With r2SCAN meta-GGA, we obtain for In4SbP3 (space group P-43m, cubic) (+4.5% biaxial strain in the (001) plane, other dimensions held) an average nearest-neighbor distance ⟨dNN⟩ of 2.687 Å, a d_min(In–first shell) of 2.665 Å and a longest In–neighbour distance in the first coordination sphere of 2.828 Å.